{"compound": "baddeleyite-type HfO2", "system": "niobium substitutional on hafnium (Nb(Hf))", "method": "HSE06", "distance from the Nb atom to its nearest neighbour, O (charge +1) [Å]": 1.92, "displacement of the Nb atom from the lattice site (charge +1) [Å]": 0.04, "distance from the Nb atom to its nearest neighbour, O (charge 0) [Å]": 2.00, "displacement of the Nb atom from the lattice site (charge 0) [Å]": 0.04, "distance from the Nb atom to its nearest neighbour, O (charge -1) [Å]": 2.10, "displacement of the Nb atom from the lattice site (charge -1) [Å]": 0.05}